DFT results

We ran harmonic transition-state theory on RPBE//rev-vdW-DF2 on the dissociation of adsorbed MoOCl₂ into adsorbed MoOCl and Cl on Mo(321) (remark: no saddle, as the path falls straight to the products) and found that its log10 of the forward rate constant in s⁻¹ (200 °C) is 13.0, its log10 of the forward rate constant in s⁻¹ (300 °C) is 13.1, its log10 of the forward rate constant in s⁻¹ (400 °C) is 13.1 and its log10 of the backward rate constant in s⁻¹ (300 °C, per site at unit coverages) is 4.8.
We ran harmonic transition-state theory on r²SCAN+rVV10//rev-vdW-DF2 on decomposition of surface-bound Ru(cyclo-C(CH₂)CHCHCHCH) to adsorbed Ru and adsorbed cyclo-C(CH₂)CHCHCHCH on ruthenium (0001) (remark: the same calculation in rev-vdW-DF2 missed its lab check on barriers; DFT didn't follow the whole path) and found that its log10 of the forward rate constant in s⁻¹ (200 °C) is 7.1, its log10 of the forward rate constant in s⁻¹ (300 °C) is 8.1, its log10 of the forward rate constant in s⁻¹ (400 °C) is 8.8 and its log10 of the backward rate constant in s⁻¹ (300 °C, per site at unit coverages) is 4.5.